1. Ca3 Sc1 (space group Pbcm, no. 57): r2SCAN largest atomic moment 0.47 μB, magnetisation 0.05 T, size of the spin polarisation at Fermi level 4 %, lead of parallel spins over the best other order 15 meV per magnetic atom